{"formula": "PbHfSe3", "sg": "P-1", "xc": "HSE", "remark": "doubtful: two programs disagree under PBEsol", "mean distance from the Pb site to its 9 nearest neighbours [Å]": 3.478}